DFT results

| Formula | Space group | System | Functional | Remark | Formation energy [eV] |
|---|---|---|---|---|---|
| ZrZn3 | Pm-3m | neutral Zn-on-Zr antisite, 32-atom cell, Zr-rich | GGA-PBEsol | - | 2.19 |
| AlIn4As4Sb | I-4m2, #119 | neutral interstitial arsenic, vs. pure elements, 30 atoms/cell | r²SCAN+rVV10 | - | 2.56 |
| MnPdO4 | P21/c | neutral Pd vacancy, 36-atom cell, from the pure elements | r²SCAN | - | 5.58 |
| HfMoAs | P31m | neutral H interstitial, 27-atom cell, from the pure elements | HSE | doubtful: it includes the strain energy of another functional's geometry | -0.16 |
| WNb3S8 | Cm, #8 | neutral boron interstitial defect, vs. pure elements, 36 atoms/cell | PET-OMAD-S (machine-learned potential) | doubtful: it includes the strain energy of another functional's geometry | 0.15 |
| AuInTe2 | Pbcn | neutral Te vacancy, 32-atom cell, from the pure elements | HSE06+D3(BJ) | doubtful: it includes the strain energy of another functional's geometry | 2.17 |
| Y3MgN | Pm-3m, #221 | neutral interstitial yttrium, vs. pure elements, 40 atoms/cell | GGA-PBEsol | - | 4.00 |
| Au4InP10 | R3m | neutral P vacancy (site 3 of 4), 30-atom cell, from the pure elements | HSE | doubtful: it includes the strain energy of another functional's geometry | 1.29 |
| AuNi2Pd9 | P4/mmm, #123 | neutral antisite palladium on the gold sublattice, vs. pure elements, 48 atoms/cell | r²SCAN | - | 0.13 |
| BiMoTi2 | P4/mmm, #123 | neutral antisite molybdenum on the titanium sublattice, vs. pure elements, 32 atoms/cell | GGA-PBEsol | - | 1.28 |
| Ga3PSb2 | P3m1 | neutral Ga vacancy (next to 4 Sb), 24-atom cell, from the pure elements | GGA-PBEsol | - | 1.67 |
| BiInTi4N2 | P-6m2, #187 | neutral antisite bismuth on the titanium sublattice (site 2 of 2), vs. pure elements, 32 atoms/cell | PET-OMAD-S (machine-learned potential) | - | 4.84 |
| ScAg8 | I4/mmm | neutral Sc interstitial, 27-atom cell, Ag-rich | r²SCAN+SOC | doubtful: it includes the strain energy of another functional's geometry | 4.41 |
| Ga8N3P3Sb2 | Pm, #6 | neutral lithium interstitial defect, vs. pure elements, 32 atoms/cell | PET-OMat-S (machine-learned potential) | doubtful | -0.98 |
| Co3Al3Si | R-3m | neutral Si vacancy, 28-atom cell, from the pure elements | PET-OMat-S (machine-learned potential) | - | 2.16 |
| Zr6Al2P | P31m | neutral Al-on-P antisite, 54-atom cell, from the pure elements | MS1 | doubtful: it includes the strain energy of another functional's geometry | 3.23 |
| MgCd4S3Se2 | P1 | neutral Se vacancy (next to 2 Cd and 2 Mg), 30-atom cell, from the pure elements | HSE | doubtful: it includes the strain energy of another functional's geometry | 3.53 |
| Zn3Hg2CdS6 | P3m1, #156 | neutral missing sulfur atom (next to 1 Hg and 3 Zn), vs. pure elements, 48 atoms/cell | PET-OMAD-S (machine-learned potential) | - | 2.23 |
| MnS2O6F2 | P-3, #147 | neutral antisite manganese on the sulfur sublattice, vs. pure elements, 33 atoms/cell | GAM | doubtful: it includes the strain energy of another functional's geometry | 2.12 |
| LaSrNaBr6 | P3, #143 | neutral missing bromine atom (next to 8 Br, 2 La, 1 Na and 1 Sr), vs. pure elements, 27 atoms/cell | r²SCAN | - | 3.79 |
| Ti3GeN | Cmcm | neutral Ti vacancy (14-fold site), 30-atom cell, from the pure elements | GGA-PBEsol | - | 3.40 |
| W5VN6 | P-6m2, #187 | neutral missing tungsten atom (site 2 of 3), vs. pure elements, 48 atoms/cell | GGA-PBEsol | doubtful | -2.15 |
| Ni2CsF6 | I41/amd, #141 | neutral missing cesium atom, vs. pure elements, 36 atoms/cell | r²SCAN+rVV10 | doubtful: it includes the strain energy of another functional's geometry | 6.14 |
| Zn5CdMgO7 | R3m, #160 | neutral missing oxygen atom (site 2 of 7), vs. pure elements, 42 atoms/cell | HSE | - | 4.08 |